DFT results

We ran r²SCAN+U+rVV10 on CoHPO₃ (space group R3̄) and found that its bulk modulus B is 50 GPa.
When Li2MgNi3O8 (space group R-3m) is calculated with DFT (r2SCAN), the bulk modulus B is 120 GPa.
When CuZn₂GaTe₄ (space group I4̄2m) is calculated with DFT (r2SCAN), the bulk modulus B is 52 GPa.
When KPd₄Se₂Cl₄ (space group P4̄2m) is calculated with DFT (r2SCAN), the bulk modulus B is 32 GPa.
We ran r²SCAN+rVV10 on ZnNiIn₄Al₄F₃₀ (space group P1̄) and found that its bulk modulus B is 43 GPa.
When Cr₄GaB₄ (space group Immm) is calculated with DFT (r2SCAN), the bulk modulus B is 230 GPa.
We ran DFT (PBEsol) on LuMn₂₆Co₂₇ (space group Pm3̄m) and found that its bulk modulus B is 218 GPa.
When Mg2W3O8 (space group P63mc) is calculated with DFT (r2SCAN), the bulk modulus B is 187 GPa.
We ran DFT (r2SCAN) on GeSi₄ (space group I4₁/a) and found that its bulk modulus B is 92 GPa.
When GdTiO₃ (space group Pnma) is calculated with DFT (r2SCAN), the bulk modulus B is 193 GPa.
We ran DFT (r2SCAN) on HfNiH3 (space group Cmcm) and found that its bulk modulus B is 172 GPa.
When ScTaO₄ (space group C2/m) is calculated with DFT (r2SCAN), the bulk modulus B is 177 GPa.
When NaPtCu (space group Imma) is calculated with DFT (r2SCAN), the bulk modulus B is 102 GPa.
When MoRe₃Al₂ (space group P4mm) is calculated with DFT (r2SCAN), the bulk modulus B is 254 GPa.
When Pt₃CuSn₄ (space group P3̄m1) is calculated with DFT (r2SCAN), the bulk modulus B is 126 GPa.
We ran DFT (PBEsol) on Ta₃WNi₂N (space group Fd3̄m) and found that its bulk modulus B is 285 GPa.